Computed values

Within DD-RSH-CAM, a Ba-for-Ga substitution (BaGa) in GaAl3P4 (space group P-43m, cubic) (ordered alloy) is found to have a nearest-neighbour distance dNN of Ba (neighbour: P), charge +1 of 2.85 Å, a Ba dopant offset from the lattice site at q = +1 of 0.78 Å, a nearest-neighbour distance dNN of Ba (neighbour: P), charge 0 of 2.85 Å, a Ba dopant offset from the lattice site at q = 0 of 0.68 Å, a nearest-neighbour distance dNN of Ba (neighbour: P), charge -1 of 2.88 Å and a Ba dopant offset from the lattice site at q = -1 of 0.36 Å.
A Ba-for-Al substitution (BaAl) in Ga3AlP4 (space group P-43m, cubic) (ordered alloy) was studied in DD-RSH-CAM (remark: this charge state isn't settled), where its nearest-neighbour distance dNN of Ba (neighbour: P), charge +2 equals 2.93 Å and its Ba dopant offset from the lattice site at q = +2 equals 1.01 Å.